{"compound": "o-Hf0.5Zr0.5O2(100) on a-Al2O3", "system": "O atom (bonded to 3 Al at 1.75 to 1.97 Å; 2.4 Å from the defect's centre; 2.4 Å into the amorphous Al2O3 from the interface) at interstitial H (charge -1; 2.3 Å into the amorphous Al2O3 from the interface) in a stack", "method": "r²SCAN ΔSCF on HSE06 geometries", "remark": "atoms' shifts narrowly missed their lab check; one small model of the interface; the alloy is an ordered stand-in; includes a wider rearrangement of the stack; atoms move off their sites; includes this model's interface dipole", "core-level O 1s binding-energy shift (relative to the mean line inside the orthorhombic Hf0.5Zr0.5O2 without the defect) [eV]": -0.51}
{"compound": "a-InGaZnO (In:Ga:Zn = 4:2:3)", "system": "O atom (of a hydroxyl; neighbours In at 2.30 Å (which has 6 O), In at 2.33 Å (5 O), In at 2.33 Å (5 O); H at 0.971 Å; 0.97 Å from the defect) at interstitial H (charge -1; as a hydroxyl; nearest metals Zn at 2.5 Å, In at 2.7 Å, In at 2.7 Å, In at 2.9 Å and Ga at 3.1 Å)", "method": "LAK ΔSCF on r²SCAN geometries", "remark": "a learned potential made the glass; it may ionize in a larger cell; metals trap two of the electrons, and in HSE06 such forms are almost never as stable as charge +1; without the cell's charged background, about 0.2 eV higher per unit of positive charge", "XPS chemical shift ΔEb of the O 1s level relative to its mean in the defect-free film [eV]": 1.15}